{"compound": "Hf(NMe2)4 adsorbed on bare W(110)", "system": "coverage 0.88 per nm², reacted: split into HfC8H23N4 (on W) and H (on W), 1 C-H bond opened", "method": "r2SCAN+rVV10", "remark": "this method missed its lab check; other products may be lower", "E_ads for reactive adsorption from the gas phase (negative if exothermic) [eV]": -5.07}
{"compound": "Sn(NMe2)4 adsorbed on hydroxylated monoclinic HfO2(-111), with 2.3 terminal OH and 2.3 bridging OH per nm²", "system": "coverage 0.76 per nm², reacted: SnC8H25N4 (with H from the surface, on Hf and O)", "method": "rev-vdW-DF2//r2SCAN+rVV10", "remark": "not checked against measurements; other products may be lower", "E_ads for reactive adsorption from the gas phase (negative if exothermic) [eV]": -2.23}
{"compound": "acetone adsorbed on amorphous SiO2 with 4.1 OH per nm²", "system": "coverage 0.69 per nm², reacted: its O on 1 Si, 1 of its C on 1 O, inserted into a surface bond, and in the surface 1 Si-O bond opened", "method": "r2SCAN+rVV10", "remark": "this method missed its lab check; one small patch, and a learned potential made the glass; the surface is metastable, as it has a lower form; other products may be lower", "E_ads for reactive adsorption from the gas phase (negative if exothermic) [eV]": -1.30}
{"compound": "TiCl4 adsorbed at the bare (110) facet of RuAl", "system": "coverage 1.00 per nm², reacted: split into TiCl3 (on Al and Ru) and Cl (on Al and Ru), 1 Ti-Cl bond opened", "method": "r2SCAN+rVV10", "remark": "this method missed its lab check; other products may be lower", "E_ads for reactive adsorption from the gas phase (negative if exothermic) [eV]": -3.16}
{"compound": "MoOCl4/Ru(0001), clean surface", "system": "coverage 0.99 per nm², reacted: split into MoOCl (on Ru) and 3 × Cl (on Ru), 3 Mo-Cl bonds opened", "method": "rev-vdW-DF2", "remark": "the same calculation in r2SCAN+rVV10 missed its lab check", "E_ads for reactive adsorption from the gas phase (negative if exothermic) [eV]": -5.86}
{"compound": "HBr/Si(100)-(2×1) with NH2 and H on opposite ends of each dimer and every NH2 on the same side of the row", "system": "coverage 0.85 per nm², reacted: split into Br (unbound) and H (on N), 1 Br-H bond opened", "method": "ωB97M-V//r2SCAN+rVV10", "remark": "not checked against measurements; other products may be lower", "E_ads for reactive adsorption from the gas phase (negative if exothermic) [eV]": -1.01}
{"compound": "H2O adsorbed at the bare (10-10) facet of GaN", "system": "coverage 1.01 per nm², reacted: split into OH (on Ga) and H (on N), 1 O-H bond opened", "method": "ωB97M-V//r2SCAN+rVV10", "remark": "not checked against measurements", "E_ads for reactive adsorption from the gas phase (negative if exothermic) [eV]": -2.50}
{"compound": "GeBr4/Cu(111), clean surface", "system": "coverage 1.14 per nm², reacted: split into GeBr2 (on Cu) and 2 × Br (on Cu), 2 Br-Ge bonds opened", "method": "vdW-DF2", "remark": "the same calculation in r2SCAN+rVV10 missed its lab check", "E_ads for reactive adsorption from the gas phase (negative if exothermic) [eV]": -2.52}
{"compound": "adsorption of F2 on Ta-terminated θ-TaN(0001) (bare)", "system": "coverage 1.12 per nm², reacted: split into 2 × F (on Ta), 1 F-F bond opened", "method": "vdW-DF2", "remark": "the same calculation in r2SCAN+rVV10 missed its lab check; the surface is metastable, as it has a lower form", "E_ads for reactive adsorption from the gas phase (negative if exothermic) [eV]": -9.79}
{"compound": "CH2 precursor or reactant on a fluorinated α-Al2O3(0001) surface with 15.3 bridging fluorine atoms per nm²", "system": "coverage 0.73 per nm², reacted: CH2F (with F from the surface, on Al)", "method": "ωB97M-V//r2SCAN+rVV10", "remark": "not checked against measurements; other products may be lower", "E_ads for reactive adsorption from the gas phase (negative if exothermic) [eV]": -0.63}
{"compound": "W(CO)6 adsorbed on Ir(111), with a quarter layer of O in fcc hollows (2×2)", "system": "coverage 0.98 per nm², reacted: split into WC4O4 (on Ir and O) and 2 × CO (on Ir), 2 W-C bonds opened", "method": "rev-vdW-DF2", "remark": "not checked against measurements; other products may be lower", "E_ads for reactive adsorption from the gas phase (negative if exothermic) [eV]": -3.79}
{"compound": "MeOH adsorbed on bare Mo(110)", "system": "coverage 0.89 per nm², reacted: split into CH3O (on Mo) and H (on Mo), 1 O-H bond opened", "method": "vdW-DF2", "remark": "the same calculation in r2SCAN+rVV10 missed its lab check; other products may be lower", "E_ads for reactive adsorption from the gas phase (negative if exothermic) [eV]": -2.12}
{"compound": "OH adsorbed on hydroxylated wurtzite ZnO(10-10), with 3.0 terminal OH, 3.0 bridging OH and 3.0 H2O per nm²", "system": "coverage 0.75 per nm², reacted: OH2 (with H from the surface, unbound)", "method": "rev-vdW-DF2//r2SCAN+rVV10", "remark": "not checked against measurements; other products may be lower", "E_ads for reactive adsorption from the gas phase (negative if exothermic) [eV]": -1.20}
{"compound": "ZnMe2 adsorbed on bare Ge(100), with buckled dimers (p(2×2))", "system": "coverage 0.78 per nm², reacted: split into ZnCH3 (on Ge) and CH3 (on Ge), 1 Zn-C bond opened", "method": "rev-vdW-DF2//r2SCAN+rVV10", "remark": "the same calculation in r2SCAN+rVV10 missed its lab check; other products may be lower", "E_ads for reactive adsorption from the gas phase (negative if exothermic) [eV]": -1.62}
{"compound": "GaMe3 adsorbed on TiN(111), with a full layer of O in the places of the next N", "system": "coverage 1.08 per nm², reacted: split into GaC2H6 (on O) and CH3 (on Ti), 1 Ga-C bond opened", "method": "vdW-DF2", "remark": "not checked against measurements; an idealized termination; other products may be lower", "E_ads for reactive adsorption from the gas phase (negative if exothermic) [eV]": -1.57}
{"compound": "N2O adsorbate on dimerized Si0.5Ge0.5(100), 2×1 reconstruction, every dimer atom carrying exactly one H", "system": "coverage 0.82 per nm², reacted: split into N2 (unbound) and O (on Si), 1 N-O bond opened", "method": "ωB97M-V//r2SCAN+rVV10", "remark": "not checked against measurements; one random arrangement of the alloy; other products may be lower", "E_ads for reactive adsorption from the gas phase (negative if exothermic) [eV]": -4.81}
{"compound": "AsH3 adsorbed on bare Rh(111)", "system": "coverage 1.01 per nm², reacted: split into As (on Rh) and 3 × H (on Rh), 3 As-H bonds opened", "method": "RPBE", "remark": "the same calculation in r2SCAN+rVV10 missed its lab check; other products may be lower", "E_ads for reactive adsorption from the gas phase (negative if exothermic) [eV]": -3.27}
{"compound": "trifluoroacetylacetone (enol) adsorbed on hydroxylated monoclinic ZrO2(-111), with 4.5 bridging OH per nm²", "system": "coverage 0.75 per nm², reacted: split into C5H4O2F3 (on Zr) and H (on O), 1 O-H bond opened", "method": "RPBE-D3//r2SCAN+rVV10", "remark": "not checked against measurements; other products may be lower", "E_ads for reactive adsorption from the gas phase (negative if exothermic) [eV]": -1.27}
{"compound": "WF6 adsorbed on hydroxylated bixbyite In2O3(111), with 3.4 bridging OH per nm²", "system": "coverage 0.56 per nm², reacted: split into WF5 (on O) and F (on In), 1 W-F bond opened", "method": "ωB97M-V//r2SCAN+rVV10", "remark": "not checked against measurements; other products may be lower", "E_ads for reactive adsorption from the gas phase (negative if exothermic) [eV]": -2.68}
{"compound": "F2 adsorbed on hydroxylated anatase TiO2(001), with 4.7 terminal OH per nm²", "system": "coverage 0.78 per nm², reacted: split into 2 × F (on Ti), 1 F-F bond opened", "method": "HSE06-D3//r2SCAN+rVV10", "remark": "not checked against measurements; the real surface's reconstruction is left out; other products may be lower", "E_ads for reactive adsorption from the gas phase (negative if exothermic) [eV]": -1.94}
{"compound": "HF bound to hydroxylated bixbyite-phase Y2O3(111), areal density of bridging OH 3.1/nm²", "system": "coverage 0.52 per nm², reacted: split into F (on Y) and H (on O), 1 F-H bond opened", "method": "rev-vdW-DF2//r2SCAN+rVV10", "remark": "not checked against measurements; other products may be lower", "E_ads for reactive adsorption from the gas phase (negative if exothermic) [eV]": -2.14}